DFT results

Within DFT-r2SCAN, MnGa4 (space group No. 229) is found to have a density of 6.42 g/cm³, an energy above competing phases of -36 meV/atom, a cohesive energy of 3.06 eV/atom and a states at Fermi level of 0.22 per eV per atom.

Within DFT-r2SCAN, Cu2SiS3 (space group Cmc21) is found to have a density of 3.98 g/cm³, an energy above competing phases of 33 meV/atom and a cohesive energy of 4.08 eV/atom. Experimentally, it has a density of 3.81 g/cm³ (high-temperature form).

Within r²SCAN+rVV10, AgAlTe2 (space group Ibam) (no spin) is found to have a density of 5.57 g/cm³ and a cohesive energy of 3.32 eV/atom.

Within r²SCAN+rVV10, CuNbO3 (space group No. 12) is found to have a density of 5.11 g/cm³, an energy above competing phases of 52 meV/atom and a cohesive energy of 6.03 eV/atom.

Within DFT-r2SCAN, WB3 (space group P-3m1) is found to have a density of 10.28 g/cm³, an energy above competing phases of 19 meV/atom, a cohesive energy of 6.93 eV/atom and a states at Fermi level of 0.08 per eV per atom.

Sc2PdGe6 (space group No. 64) was studied in BEEF-vdW, where its density equals 6.09 g/cm³ and its states at Fermi level equals 0.28 per eV per atom.

Within DFT-r2SCAN, Zr5Sb3N (space group No. 193) is found to have a density of 7.82 g/cm³, an energy above competing phases of 30 meV/atom, a cohesive energy of 5.58 eV/atom and a states at Fermi level of 0.64 per eV per atom.

Ba10(O2)(PO4)6 (space group No. 2) was studied in DFT-r2SCAN, where its density equals 4.76 g/cm³ and its cohesive energy equals 5.79 eV/atom.

Tl12Ru12O41 (space group No. 119) was studied in DFT-r2SCAN, where its density equals 8.93 g/cm³, its energy above competing phases equals -1 meV/atom and its cohesive energy equals 4.39 eV/atom.

NaSr4AuS4 (space group No. 63) was studied in DFT-r2SCAN, where its density equals 4.31 g/cm³, its cohesive energy equals 4.35 eV/atom and its states at Fermi level equals 0.02 per eV per atom.

Within r²SCAN+rVV10, Na5WSbSe8 (space group No. 119) is found to have a density of 4.36 g/cm³, an energy above competing phases of 29 meV/atom and a cohesive energy of 3.39 eV/atom.

Within DFT-r2SCAN, thortveitite-type In2Ge2O7 is found to have a density of 5.64 g/cm³, an energy above competing phases of 12 meV/atom and a cohesive energy of 4.75 eV/atom.

Within r²SCAN+rVV10, AgBeGaTe3 (space group No. 9) is found to have a density of 5.78 g/cm³, an energy above competing phases of 26 meV/atom and a cohesive energy of 3.26 eV/atom.

NiPb (space group No. 129) was studied in DFT-r2SCAN, where its density equals 10.63 g/cm³, its energy above competing phases equals 47 meV/atom, its cohesive energy equals 3.69 eV/atom and its states at Fermi level equals 0.84 per eV per atom.

Within r²SCAN+rVV10, ZnSeO3 (space group No. 62) is found to have a density of 5.67 g/cm³, an energy above competing phases of 22 meV/atom and a cohesive energy of 3.80 eV/atom. When ZnSeO3 (β) is measured, the density is 4.71 g/cm³.

Within r²SCAN+rVV10, olivine-type Ca2SnS4 is found to have a density of 2.94 g/cm³, an energy above competing phases of 22 meV/atom and a cohesive energy of 4.49 eV/atom. In the lab, Ca2SnS4 (Pnma) shows a density of 2.9256 g/cm³ (orthorhombic, calculated from X-ray cell).

Within DFT (LDA), La2SbTe (space group No. 166) is found to have a density of 6.76 g/cm³, an energy above competing phases of -3 meV/atom and a states at Fermi level of 0.45 per eV per atom.

BaBi4Ti4O15 (space group No. 8) was studied in DFT-r2SCAN, where its density equals 7.35 g/cm³, its energy above competing phases equals 6 meV/atom and its cohesive energy equals 5.54 eV/atom. In the lab, BaBi4Ti4O15 (bismuth layer structure) shows a density of 7.473 g/cm³ (theoretical (X-ray) density).

Within r²SCAN+D4, GeSe2 (space group No. 164) is found to have a density of 5.51 g/cm³ and a states at Fermi level of 0.058 per eV per atom. Measurements on GeSe2 (orthorhombic) find a density of 4.345 g/cm³.

In27As26I (space group No. 216) was studied in DFT-PBEsol, where its density equals 5.51 g/cm³, its energy above competing phases equals 36 meV/atom and its states at Fermi level equals 0.17 per eV per atom.

Within r²SCAN+rVV10, Hf4Te9 (space group R-3m) is found to have a density of 7.69 g/cm³, an energy above competing phases of 71 meV/atom, a cohesive energy of 4.63 eV/atom and a states at Fermi level of 0.29 per eV per atom.

NaPtIn2 (space group No. 225) was studied in r²SCAN+rVV10, where its density equals 9.87 g/cm³, its cohesive energy equals 3.54 eV/atom and its states at Fermi level equals 0.249 per eV per atom.

Within HSEsol, CsPrS2 (space group P63/mmc) is found to have a density of 4.56 g/cm³ and an energy above competing phases of -133 meV/atom.

Within DFT-r2SCAN, Zr2MnAl3 (space group R-3m) is found to have a density of 5.03 g/cm³, an energy above competing phases of 9 meV/atom, a cohesive energy of 4.77 eV/atom and a states at Fermi level of 0.72 per eV per atom.

CsY3Zr5N9 (space group P3m1) was studied in r²SCAN+rVV10, where its density equals 6.52 g/cm³, its cohesive energy equals 6.69 eV/atom and its states at Fermi level equals 0.181 per eV per atom.

Pb5HfSi4O15 (space group No. 1) was studied in DFT-r2SCAN, where its density equals 6.36 g/cm³, its energy above competing phases equals 82 meV/atom and its cohesive energy equals 5.64 eV/atom.

Sr13Ca27Al2P28 (space group No. 143) was studied in LAK, where its density equals 2.61 g/cm³ and its energy above competing phases equals 59 meV/atom.

CsZr10O4N8 (space group No. 10) was studied in DFT-r2SCAN, where its density equals 6.30 g/cm³, its cohesive energy equals 6.95 eV/atom and its states at Fermi level equals 0.145 per eV per atom.

Within DFT-r2SCAN, LiCuAl2S4 (space group I-4) is found to have a density of 2.77 g/cm³, an energy above competing phases of 6 meV/atom and a cohesive energy of 4.28 eV/atom.

Sr2YFe3O8 (space group No. 123) was studied in r²SCAN+U, where its density equals 5.31 g/cm³ and its energy above competing phases equals -6 meV/atom.

SrSiN2 (space group No. 14) was studied in DFT-r2SCAN, where its density equals 4.33 g/cm³, its energy above competing phases equals -90 meV/atom and its cohesive energy equals 5.40 eV/atom.

Ca20Si8O33(CO3)3 (space group No. 1) was studied in DFT-r2SCAN, where its density equals 2.96 g/cm³, its energy above competing phases equals 62 meV/atom and its cohesive energy equals 6.11 eV/atom.